First-principles data

crystal  symmetry  system  functional  remark  result  experimental value
HgAs2  P-3m1  -  DFT (r2SCAN)  -  net magnetic moment 0.00 μB per atom  -
YMgIn  P-62m  -  r²SCAN+rVV10  -  formation energy -0.53 eV per atom  -
TaAlB(010) surface  Cmcm  -  DFT (r2SCAN)  -  work function 3.10 eV  -
MgSiAsP  I212121  -  DFT (r2SCAN)  -  calculated band gap 1.56 eV  -
NaMg4As3  R-3m  (0001) surface  DFT (r2SCAN)  may be polar  surface energy 0.60 J/m²  -
Fe7Ge  P4/mmm  -  DFT (r2SCAN)  -  shear modulus 66 GPa; Young's modulus 173 GPa  -
YIn2Pb  P4/mmm  -  DFT (r2SCAN)  -  density 8.39 g/cm³; energy above competing phases 16 meV/atom; cohesive energy 3.40 eV/atom; states at Fermi level 0.43 per eV per atom  -
PtAg2(10-10) surface  P-3m1  -  DFT (r2SCAN)  -  surface energy 1.27 J/m²  -
NbCo2Pd  R-3m  -  PBEsol+DMFT at 600 K with a fixed double counting  -  magnetic ions' share of the states at the poorer edge of the gap by DMFT, taken as 0 if there is no gap or a wide band sets it 0.00 %  -
Ti4NbIn3  I4/mmm  -  DFT (r2SCAN)  -  formation energy -0.23 eV per atom  -
Dy5Co19P12  P-62m  -  DFT (r2SCAN)  -  density 8.54 g/cm³; energy above competing phases 1 meV/atom; states at Fermi level 0.33 per eV per atom  -
TcCo4Sn6  I-42m  -  DFT (r2SCAN)  -  largest atomic moment 2.70 μB; magnetisation 0.00 T; size of the spin polarisation at Fermi level 0.00 %; lead of parallel spins over the best other order -12.1 meV per magnetic atom  -
β-NaFeO2-type LiInS2  -  -  HSE06, with r²SCAN's spin-orbit correction  -  calculated band gap in the cell 3.30 eV  band gap = 3.59 eV (298 K)
Nd3CuSi3  Imm2  -  DFT (r2SCAN)  -  formation energy -0.75 eV per atom  -
ZnInAsTe  R3m  -  derived from G0W0@HSE06  -  widening of HSE06's gap by G0W0 0.30 eV  -
BaAg2O2  P-3m1  -  hybrid DFT (HSE06)  -  calculated least direct gap 1.37 eV  -
CuTi5S10(01-1) surface  P-1  -  DFT (r2SCAN)  -  work function 5.12 eV  -
alpha-MnAs  P63/mmc  (20-21) surface  DFT (r2SCAN)  -  work function 4.71 eV  -
Sr2Cu6As5  I4/mmm  -  DFT (r2SCAN)  -  volume 17.8 Å³ per atom  -
Rb2VOF5  Imm2  -  r²SCAN+U  -  net magnetic moment 0.00 μB per atom  -
TaCo4Be3(112) surface  P4/mmm  NSP calculation  DFT (r2SCAN)  -  surface energy 2.97 J/m²  -
Fe5Co6Ge  Immm  -  DFT (r2SCAN)  -  net magnetic moment 2.12 μB per atom  -
SrMg2Ga2N4  C2/m  -  DFT (r2SCAN)  -  volume 12.9 Å³ per atom  -
LiMnH3(111) surface  Pmmn  -  DFT (r2SCAN)  -  surface energy 0.53 J/m²  -